Simulation summary

When the (111) surface plane of Heusler Fe2TiSn in #225 (terminated by a half layer of Sn, with Fe beneath) is calculated with r²SCAN, the surface energy is 1.94 J/m2.
When the (100) surface plane of orthorhombic calcium metagermanate perovskite (terminated by 2 O, with Ca beneath) is calculated with r²SCAN, the surface energy is 1.37 J/m2.
We ran r²SCAN on the (101) surface plane of lithium hexafluorotitanate in #136 (LiF-terminated, with F beneath) and found that its surface energy is 0.33 J/m2.
When the (001) surface plane of cesium thiocyanate in #62 (S-terminated, with Cs beneath) is calculated with r2SCAN+rVV10, the surface energy is 0.22 J/m2.
When the (11-20) surface plane of gamma-indium(III) selenide (Se-terminated, with Se and In6Se6 beneath) is calculated with r2SCAN+rVV10, the surface energy is 0.48 J/m2.
When the (10-14) surface of MgCdO2 in R-3m (ending in O over MgCd) is calculated with r²SCAN, the surface energy is 0.84 J/m2.
We ran r²SCAN on the (101) surface of Pd2Sn in Pnma (ending in Sn over Pd and 2 Pd) and found that its surface energy is 1.14 J/m2.
We ran r2SCAN+rVV10 on the (010) surface of AgZnGaSe3 in Cm (ending in AgZnGaSe3 over AgZnGaSe3) and found that its surface energy is 0.44 J/m2.
When the (101) surface plane of manganese tetraboride in #58 (B-terminated, with B and Mn beneath) is calculated with r²SCAN, the surface energy is 2.07 J/m2.
We ran r²SCAN on the (100) surface plane of Ca19Ag8N7 in #225 (Ag4N-terminated, with 5 Ca beneath) and found that its surface energy is 0.56 J/m2.
We ran r2SCAN+rVV10 on the (001) surface plane of BaAu2SbAs in #11 (terminated by a half layer of Au, with Sb beneath) and found that its surface energy is 0.80 J/m2.
When the (10-1) surface plane of C12H12Dy2N2O16 in #2 (terminated by H (out of HO), with H (out of DyH), a half layer of O, H, O, a half layer of O, Dy (out of DyH), 2 C, O (out of HO) and H beneath) is calculated with r2SCAN+rVV10, the surface energy is 0.67 J/m2.